First-principles data

Q: What does DFT (r2SCAN) give for As on Se's site in MgZn7Se8 in F-43m (an ordered alloy, on the 16e site with 4 Zn neighbours at a mean 2.47 Å)?
A: The r_min(As–Zn), charge state q = +1 is 2.39 angstrom, the displacement of As from the lattice site in charge state +1 is 0.71 angstrom, the r_min(As–Zn), charge state q = 0 is 2.39 angstrom and the displacement of As from the lattice site in charge state 0 is 0.05 angstrom.